Compound  Symmetry  Case  Functional  Remark  Result
monoclinic NiIrCa  C2/m  neutral Ni vacancy, supercell of 36 atoms  HSE06  -  density of states within about 0.4 eV of the Fermi energy 0.461 states/eV per atom
cubic Al2Pd  Fm-3m  Li substitutional on Pd, substituted fraction x = 1/8  PBEsol  -  substitution energy E_sub 2.56 eV
monoclinic ZnPb5S5Te  Cm  Cl substitutional on S (site 1 of 5), substituted fraction x = 1/10  HLE16  -  calculated maximum gap around the Fermi energy 1.593 eV; calculated energy gap between occupied and unoccupied states 0.000 eV
orthorhombic Hg3Zn3Ni8Ge2  Amm2  -  LDA  doubtful: it includes the strain energy of another functional's geometry  ΔEf -0.06 eV per atom
cubic zinc telluride  -  Zr substitutional on Zn, substituted fraction x = 1/16  LDA  doubtful: the moment doesn't fit the electron count, so bands are partly filled on this k-mesh  cell spin magnetic moment 1.746 μB; maximum atom-resolved spin moment 0.913 μB
MoTa  -  (001) thin film, parent-cubic {110} orientation, with a thickness of about 11 Å  PBEsol  -  density of states within about 0.2 eV of the Fermi energy 0.759 states/eV per atom
trigonal HfSeTe  P3m1  Br substitutional on Se (site 1 of 4), substituted fraction x = 1/16  rVV10  -  density of states within about 0.4 eV of the Fermi energy 0.293 states/eV per atom
Rh5Cr2  -  (001) thin film, ~10 Å thick ({11-23} of the parent hexagonal lattice), outermost Rh replaced by Au  rev-vdW-DF2  doubtful  density of states within about 0.2 eV of the Fermi energy 1.180 states/eV per atom; spin polarization ratio near the Fermi energy 5.13 %; maximum atom-resolved spin moment 2.710 μB
MgHf4N5  I4/m  (110) surface, 10.0 Å film  v2-sregTM  -  density of states within about 0.2 eV of the Fermi energy 0.374 states/eV per atom
rhombohedral Zn3Cu2Rh2  R-3m  -  MS-PBEl  -  density of states within about 0.2 eV of the Fermi energy 0.457 states/eV per atom
tetragonal HgK2GeSe4 (100)  I-42m  slab thickness = 11.9 Å  PET-OMat-S+D3(BJ) (machine-learned potential)  -  surface formation energy 0.35 J/m²
Ni2As  Fm-3m  (111) surface, 9.3 Å film  MACE-MPA-0 (machine-learned potential)  -  surface formation energy 0.91 J/m²
W7Cr6  R-3m  (10-11) surface, 8.2 Å film  r2SCAN  -  work function Φ 4.50 eV
Zr3TiN4  I4/mmm  -  optB86b-vdW  -  density of states within about 0.4 eV of the Fermi energy 0.398 states/eV per atom
monoclinic NbZrNO3  P2_1  neutral O vacancy (next to 1 Nb and 2 Zr), supercell of 24 atoms  r2SCAN0  -  calculated maximum gap around the Fermi energy 2.542 eV; calculated energy gap between occupied and unoccupied states 1.824 eV
tetragonal Sn3Pd7Mn2  I4/mmm  neutral Mn on the Sn site (8-fold site), 24-atom simulation cell, with respect to the elemental phases  PBEsol  doubtful: it relaxed to a cell whose proportions differ from the given one's by over 8%  E_f 1.38 eV